DFT results

With r²SCAN+rVV10, we obtain for the Y3ReC3(010) surface (No. 63) a work function of 2.57 eV.

With r²SCAN, we obtain for ZnGeAsP (No. 9) a static permittivity that screens a point charge of 13.5.

With r²SCAN, we obtain for CrPd6Te2 (I-4m2) a formation energy of -0.22 eV/atom.

With RPBE, we obtain for the PdAu(01-12) surface (No. 166) an adsorption energy of CO by RPBE of -1.18 eV, an adsorption energy of COOH by RPBE of -0.30 eV and an adsorption energy of CO less that of COOH by RPBE of -0.87 eV.